{"formula": "wurtzite AlN", "sg": "P63mc", "case": "Ga on Al's site next to a vacancy of Al, charge 0, spin 3/2, about Cs symmetry, nucleus: Ga with 4 N at 1.92 to 1.95 Å, part of the defect, 3.75 Å from the atom with the most spin", "xc": "HSE06", "remark": "the isotropic part lacks core polarization", "⁶⁹Ga isotropic hyperfine coupling [MHz]": -26.7, "⁶⁹Ga anisotropic hyperfine parameter b (A∥ = a + 2b) [MHz]": 1.05}
{"formula": "Ag monomer at an A step (square microfacet) on Zn(0001)", "xc": "transition-state theory on PBEsol with r2SCAN+rVV10's prefactor", "remark": "the same calculation in r2SCAN+rVV10 missed its lab check on barriers; only a scale, as the barrier is under 3 kT", "interlayer mass-transport rate per path, hopping mechanism, downward, at 25 °C [s⁻¹]": 2e+11, "interlayer mass-transport rate per path, hopping mechanism, downward, at 100 °C [s⁻¹]": 3e+11, "interlayer mass-transport rate per path, hopping mechanism, downward, at 250 °C [s⁻¹]": 4.7e+11, "interlayer mass-transport rate per path, hopping mechanism, downward, at 400 °C [s⁻¹]": 6e+11}
{"formula": "polar orthorhombic (Pca21) HfO2 with N on 1.56% of the anion sites and H on 1.56% of the anion sites", "case": "supercell of Hf32O62NH, σ_ij = 0 for all components", "xc": "PBEsol", "remark": "not checked against measurements", "average high-frequency dielectric constant ε_∞": 5.21}
{"formula": "ligand exchange [VO(H2O)5]²⁺ + C2O4²⁻ ⇄ [VO(C2O4)(H2O)3]⁰ + 2 H2O in aqueous medium", "case": "ligand, in any protonation state: oxalate", "xc": "r2SCAN-D4/SMD//B3LYP-D4 with no outer waters", "remark": "the same calculation in ωB97M-V/SMD missed its lab check; the method's mean absolute error on like measurements is 10.1 log units", "base-10 logarithm of the binding constant K at 25 °C": 23.1}
{"formula": "one Ne atom on free-standing graphene with a divacancy whose 4 rim atoms are replaced by N", "xc": "r2SCAN+rVV10", "ZPE correction to the energy of the transition state for passing through, relative to the free gas [eV]": 0.057}
{"formula": "decomposition of adsorbed SiH2I2 to adsorbed SiHI2 and adsorbed H on silicon-terminated C54 TiSi2(111) with 10.3 preadsorbed chlorine atoms per square nanometer", "case": "lateral cell area: 1.36 nm²", "xc": "harmonic transition-state theory on RPBE//rev-vdW-DF2", "remark": "the layer has a lower arrangement that the search missed; the surface itself rearranges; counts from the reactant's rearranged layer; may include a further rebuilding of the surface; the barrier may be too low, as DFT didn't follow the whole path", "common logarithm of the reaction probability per surface collision from the gas phase at 300 °C, layer blocking not included": -24.8}
{"formula": "the gas-phase ligand exchange Ti(CH3)Cl3 + SiH2I2 → Ti(CH3)Cl2I + SiH2ClI", "xc": "ωB97M-V//ωB97X-D3(BJ)", "remark": "not checked against measurements", "enthalpy barrier at 298 K with respect to the free reactants on the singlet potential energy surface [kJ/mol]": 95.4}
{"formula": "Pt(111) with adsorbed cyclo-CH2CHCHCHCHCH", "xc": "rev-vdW-DF2", "shortest C-Pt distance (adsorbate C, surface Pt) [angstrom]": 2.09, "longest C-C bond length in the adsorbate [angstrom]": 1.52}
{"formula": "HfZrO4", "sg": "Pc", "case": "F on O's site next to Ga on Hf's site, polar orthorhombic phase, Hf and Zr in alternate (001) planes, charge +1, spin 1/2, on the O site with 2 Hf and 1 Zr at a mean 2.11 Å, about C1 symmetry, nucleus: Hf with 7 O at 2.01 to 2.40 Å, 2.4 Å from the atom with the most spin", "xc": "PBEsol on HSE06 geometries", "remark": "a lower, rearranged state exists; the isotropic part lacks core polarization", "A_iso(¹⁷⁷Hf) [MHz]": -10.2, "¹⁷⁷Hf anisotropic hyperfine parameter b (A∥ = a + 2b) [MHz]": -0.48}
{"formula": "La2Si2O7 with an amorphous structure", "case": "reaction Si-O + NH3 → Si-NH2 + H-O of one molecule with one Si-O bond, single reaction site chosen for low E_product, 1.64 Å bond, first shell of attacked Si: 4 O, of leaving O: 1 Si and 2 La, θ at O = 86° and 165° relative to the bond", "xc": "rev-vdW-DF2 on r2SCAN+rVV10 geometries", "remark": "barely checked against measurements; a learned potential made the glass; other bonds change too; probably about 0.2 eV too low, to judge by coupled cluster on molecules; the search is unsure in glasses with a metal; includes the molecule's move from another atom, where it may react more easily", "barrier height from the molecule's lowest-energy configuration adjacent to the bond [eV]": 2.65}
{"formula": "interstitial O near the interfaces of HfO2 on an interfacial SiO2 layer on Si(110)", "case": "upper (110) Si/SiO2 face, interface 1, 0.4 Å into Si, bonded to 2 Si (charge 0) or 2 Si (charge -2)", "xc": "HSE06", "remark": "one site in one model; its depth differs with its charge", "total spin magnetisation in charge state -2 [μ_B]": 0.00, "shortest bond distance from the O atom, to a neighbouring Si, charge state -2 [angstrom]": 1.640, "intrinsic atomic orbital charge, O atom, q = -2 [e]": -0.94}
{"formula": "Fe monomer at an A step (square microfacet) on Pd(111)", "xc": "r2SCAN+rVV10", "remark": "this method missed its lab check on barriers; the adatom is metastable, as it's lower once it enters or rearranges the surface; the slab's magnetism may be an artefact", "E_a for hopping on the upper terrace [eV]": 0.120, "step-edge diffusion barrier (hopping along the step's foot) [eV]": 0.586, "hopping barrier for interlayer transport down the step, measured from the upper-edge site [eV]": 0.769, "Schwoebel barrier for hopping over the step edge (descent saddle less terrace saddle) [eV]": 0.787, "step-descent barrier by exchange, from the upper step edge [eV]": 0.080, "excess energy of the exchange-descent transition state over the terrace-diffusion transition state [eV]": 0.098}